Within DFT (LDA), S₂Se₂TaW (P3m1, no. 156) is found to have a density of electronic states g(E) within roughly 0.2 eV on either side of the Fermi level of 0.432 states/eV per atom.